Relaxed structures from a DFT study of the aqueous equilibrium [Cr(H2O)6]³⁺ + Br⁻ ⇌ [CrBr(H2O)5]²⁺ + H2O

They can include metastable forms and fragments. Learned potentials proposed many of the starting structures.

A dissolved species (1 Br, 1 Cr, 10 H and 5 O atoms, charge +2, quartet), relaxed in B3LYP-D4 in a continuum of water:
17
pbc="F F F"
Cr 0.247 0.134 -0.062
Br 2.01 1.563 -0.981
O 1.178 -1.519 -0.715
O -0.879 0.199 -1.723
O 1.161 -0.107 1.717
O -0.722 1.711 0.706
O -1.194 -1.101 0.69
H -1.667 1.591 0.912
H -1.231 1.061 -2.008
H -2.093 -1.018 0.328
H 2.01 -0.584 1.736
H 0.629 -2.319 -0.809
H -1.28 -1.149 1.658
H 1.261 0.672 2.291
H 1.747 -1.471 -1.504
H -0.543 -0.247 -2.522
H -0.634 2.584 0.284

A dissolved species (1 Br, 1 Cr, 10 H and 5 O atoms, charge +2, quartet), relaxed in B3LYP-D4 in a continuum of water:
17
pbc="F F F"
Cr -0.006 -0.034 -0.28
Br -0.468 0.113 -2.679
O 0.376 -0.195 1.718
O 1.883 -0.686 -0.534
O -1.833 0.598 0.263
O -0.607 -1.948 -0.224
O 0.693 1.844 -0.249
H -0.135 0.373 2.321
H 1.307 -0.142 1.999
H 2.521 -0.086 -0.959
H 2.014 -1.567 -0.928
H -2.593 0.017 0.078
H -2.101 1.501 0.017
H -0.866 -2.303 0.646
H -1.257 -2.273 -0.871
H 0.68 2.31 0.607
H 0.392 2.478 -0.924

A dissolved species with 12 outer waters (1 Br, 1 Cr, 34 H and 17 O atoms, charge +2, quartet), relaxed in B3LYP-D4 in a continuum of water:
53
pbc="F F F"
Cr -0.534 -0.305 -1.171
Br -1.405 -0.754 -3.495
O 0.174 0.115 0.684
O 1.324 -0.634 -1.805
O -2.406 -0.053 -0.491
O -0.671 -2.227 -0.62
O -0.357 1.637 -1.636
H 0.52 1.044 0.771
H 0.876 -0.512 1.06
H 2.096 -0.458 -1.199
H 1.561 -0.281 -2.708
H -2.677 -0.718 0.191
H -2.678 0.854 -0.172
H 0.174 -2.728 -0.423
H -1.3 -2.385 0.128
H 0.06 2.19 -0.922
H -1.148 2.134 -1.976
O 0.722 2.707 0.553
H 0.027 3.202 1.069
H 1.555 3.194 0.636
O 1.937 -1.491 1.743
H 1.792 -2.358 1.299
H 1.646 -1.584 2.685
O -2.579 -2.07 1.286
H -2.257 -1.593 2.088
H -3.313 -2.64 1.559
O -1.38 3.833 1.757
H -1.501 3.566 2.681
H -2.072 3.342 1.252
O 0.847 -1.594 4.239
H 1.269 -1.02 4.897
H 0.037 -1.111 3.952
O -3.137 2.421 0.161
H -3.047 2.783 -0.753
H -4.078 2.499 0.385
O -1.325 -0.391 3.02
H -1.828 0.349 3.394
H -0.884 -0.037 2.216
O 3.467 -0.434 -0.235
H 3.111 -0.668 0.652
H 3.994 0.372 -0.125
O 1.766 0.235 -4.282
H 0.838 0.173 -4.574
H 1.976 1.182 -4.329
O -2.506 3.047 -2.431
H -2.326 3.952 -2.733
H -3.058 2.648 -3.123
O 1.535 -3.561 -0.009
H 2.348 -3.439 -0.568
H 1.446 -4.513 0.149
O 3.81 -2.971 -1.357
H 3.704 -2.913 -2.319
H 3.855 -2.039 -1.05
